formula & symmetry & functional & calculated density [g/cm³] \\
\hline
tetragonal intermetallic LaAu2GaSn & P4/nmm & r²SCAN & 10.6 \\